crystal, space group, case, theory, remark, result
reduced-density amorphous InGaZnO4 (ρ = 4.75 g cm⁻³), -, "Ga atom (neighbours O at 1.81, 1.84 and 1.87 Å; H at 1.63 Å; nearest metal Zn at 3.03 Å; 1.63 Å from the defect) at an O vacancy holding one H (charge +1; as H on metal; the missing O was bonded to 2 In and 1 Ga; nearest metals Ga at 1.8 Å, In at 2.3 Å, In at 2.7 Å, Zn at 3.2 Å and In at 3.5 Å)", LAK on r²SCAN geometries, "such values missed their lab check; a learned potential made the glass; the sign means little, as η is near 1", gallium-71 quadrupolar coupling C_Q -8.1 MHz; EFG tensor asymmetry 0.95
gaseous ScCp2, -, name: bis(cyclopentadienyl)scandium, B2GP-PLYP-D3(BJ)//ωB97X-D3(BJ), not checked against measurements; a ground state's spin is unsure; more diffuse functions might bind the anion more; the ion is at best metastable, adiabatic electron affinity EA_ad -0.06 eV; vertical photodetachment energy of the anion 0.12 eV
beta-Si3N4, P63/m, "C on Si's site next to P on Si's site, charge 0, spin 1/2, about C1 symmetry, nucleus: Si with 4 N at 1.73 to 1.77 Å, 3.0 Å from the atom with the most spin", PBEsol on HSE06 geometries, -, spin density integrated over the atom's Voronoi cell 0.023 electrons
cubic Na3Pt4Ge4, I-43m, r2SCAN-optimized geometry, LAK + Boltzmann transport with a constant mean free path, the same calculation in r2SCAN missed its lab check, low-field ordinary Hall constant at 295 K (positive if hole-like) 2.33 ×10⁻¹⁰ m³/C
Co(cyclo[C(CHCH3)CHCHCHCH])(EtCp) adsorbed on Co(0001), -, -, rev-vdW-DF2, this method missed its lab check, "E_form (ref. Co(s), CH4(g), H2(g)) 12.51 eV"
monoclinic HfO2, -, "arsenic dopant on an oxygen site, O site type: 4 × Hf at mean 2.20 Å, spin polarization 0 μB at q = +5 and 1 μB at q = +4, metastable minimum used for q = +5", DD-r²SCAN, it has rearranged away from the named sites; one charge is never the lowest (negative U); an unsure charge correction; the host also self-traps holes; such values missed their lab check, classical (Franck-Condon) emission energy for radiative hole capture at charge +4 0.23 eV; vertical optical transition energy for hole ionization at q = +5 4.85 eV
Cr3Si-type Nb3Si, -, r2SCAN-optimized geometry, LAK, the lattice has imaginary phonons at 295 K in one or more functionals, areal ballistic conductance for transport normal to the (001) plane 0.748 ×10¹⁵ S/m²; areal ballistic conductance for transport normal to the (110) plane 0.806 ×10¹⁵ S/m²; areal ballistic conductance for transport normal to the (111) plane 0.823 ×10¹⁵ S/m²
CH3C(C)(CH3)NH2_ads on molybdenum (110), -, -, r²SCAN+rVV10//rev-vdW-DF2, the same calculation in rev-vdW-DF2 missed its lab check, "formation energy relative to CH4(g), NH3(g) and H2(g) 1.89 eV"
N on O's site in amorphous In-Ga-Zn oxide (In:Ga:Zn = 4:1:1), -, "at an O site originally bonded to In at 2.12 Å, In at 2.15 Å, In at 2.17 Å, In at 2.20 Å, Fermi level at the conduction band minimum, against ½N2 and ½O2", DFT-HSE06, "a learned potential made the glass; not checked against measurements, and a related check on crystals missed; a single hole may be bound too weakly; one site in one model", energy required to form the defect in charge state 0 5.11 eV
bixbyite In2O3, -, "potassium dopant on an indium site, substitutional site 8a, coordination number 6 with O ligands, mean bond length at the site 2.18 Å", DD-RSH-CAM, this charge state isn't settled, "r_min(K–O), charge state q = -2 2.52 angstrom; distance of the K atom from the lattice site, charge -2 0.00 angstrom"
interstitial H in a stack of amorphous HfO2 and amorphous SiO2 between TiN(001) electrodes with 1.7 more O per nm², -, "1.0 Å from the electrode's outer plane at interface 1 (with the amorphous HfO2), 8.6×10¹³ per cm²", DFT-r2SCAN, one site in one model; not checked against measurements, E_f at the electrode's E_F (H2 molecule reference) 0.40 eV
Pt2Mo-type VNi2, Immm, lattice constants ordered as a < b < c, r²SCAN + Boltzmann transport with electron-phonon scattering, this method missed its lab check on Hall coefficients for a constant mean free path; so anisotropic that a polycrystal's value can lie far from the mean, "ordinary Hall effect (OHE) coefficient in a weak a-axis magnetic field at 295 K (negative for electrons) 1.39 ×10⁻¹⁰ m³/C; ordinary R_H at 295 K (H ∥ b, low-field limit, negative if electron-like) 0.715 ×10⁻¹⁰ m³/C; low-field ordinary Hall coeff. (295 K, B ∥ c, n-type negative) 1.85 ×10⁻¹⁰ m³/C; ordinary R_H at 295 K (low-field limit, directional average, negative if electron-like) 1.32 ×10⁻¹⁰ m³/C; phonon-limited μ_H at 295 K (from directional averages) 9.1 cm² V⁻¹ s⁻¹"